Crystal & Case & Theory & Remark & Difference in mean electrostatic potential at the atomic sites (layer 5 minus layer 4, counted from the bottom) [mV] & 2D electron density gained by layer 5 from layer 4 beneath it [×10¹² cm⁻²] \\
\hline
5-layer stack of WS2 in AbA CaC AcA BaB AbA stacking & bottom-up stacking notation, uppercase anions & r2SCAN+rVV10 & not checked against measurements & -7.2 & 0.10 \\
5-layer stack of WSe2 in AbA BcB CaC AcA CaC stacking & bottom-up stacking notation, uppercase anions & r2SCAN+rVV10 & not checked against measurements & -7.3 & 0.10 \\
a 5-layer stack of BN in Ab Bc Ca Ac Ca stacking & sites lettered from the bottom, anions in capitals & r2SCAN+rVV10 & not checked against measurements & -26.1 & 0.17 \\
5-layer stack of MoS2 in AbA BaB CbC BcB CbC stacking & bottom-up stacking notation, uppercase anions & r2SCAN+rVV10 & not checked against measurements & -7.5 & 0.07 \\